Simulation summary

* α-Al₂O₃, oxygen–gallium defect pair (Oᵢ–Ga_Al), charge +1, spin 1/2, about C1 symmetry, nucleus: Ga with 5 O at 1.82 to 2.07 Å, part of the defect, 2.5 Å from the atom with the most spin: HSE06 ⁶⁹Ga quadrupole coupling constant 23.5 MHz, nuclear quadrupole coupling asymmetry η 0.42, ∫(ρ↑ − ρ↓) dV over the atom's Voronoi cell -0.003 electrons, s-projected spin magnetization within the atom's PAW sphere -0.001 electrons, local p-channel spin population (PAW-sphere projection) -0.002 electrons, atomic d spin population ρ_d (PAW sphere) -0.001 electrons
* wurtzite GaN (space group P63mc), P on N's site next to interstitial N, charge 0, spin 1/2, about Cs symmetry, nucleus: Ga with 4 N at 1.91 to 1.96 Å, 4.7 Å from the atom with the most spin, mean of 2 alike: PBEsol on HSE06 geometries ⁶⁹Ga quadrupole coupling constant 7.98 MHz, ∫(ρ↑ − ρ↓) dV over the atom's Voronoi cell 0.005 electrons
* β-Ga₂O₃, osmium atom occupying a gallium lattice site, charge +1, spin 1, on the Ga site with 6 O at a mean 2.00 Å, about Cs symmetry, nucleus: Ga with 6 O at 1.91 to 2.16 Å, 3.14 Å from the atom with the most spin, mean of 2 alike: PBEsol on HSE06 geometries ⁶⁹Ga quadrupole coupling constant 12.0 MHz, ∫(ρ↑ − ρ↓) dV over the atom's Voronoi cell 0.010 electrons
* monoclinic ZrO2 (space group P21/c), Ga on Zr's site next to Ta on Zr's site, charge -1, spin 1/2, about C1 symmetry, nucleus: Ga with 6 O at 1.92 to 2.23 Å, part of the defect, 3.71 Å from the atom with the most spin: r2SCAN on HSE06 geometries ⁶⁹Ga quadrupole coupling constant 10.3 MHz, ∫(ρ↑ − ρ↓) dV over the atom's Voronoi cell 0.002 electrons
* C (space group Fd-3m), Ga on C's site, charge 0, spin 1/2, about C3v symmetry, nucleus: Ga with 4 C at 1.78 to 1.86 Å, part of the defect, 1.86 Å from the atom with the most spin: r2SCAN on HSE06 geometries ⁶⁹Ga quadrupole coupling constant 76.5 MHz, ∫(ρ↑ − ρ↓) dV over the atom's Voronoi cell 0.066 electrons
* rutile GeO₂, gallium–gallium defect pair (Ga_Ge–Ga_Ge), charge 0, spin 1, about Cs symmetry, nucleus: Ga with 6 O at 1.89 to 2.06 Å, part of the defect, 2.06 Å from the atom with the most spin: DD-PBE0 on HSE06 geometries ⁶⁹Ga quadrupole coupling constant -14.7 MHz, ∫(ρ↑ − ρ↓) dV over the atom's Voronoi cell -0.006 electrons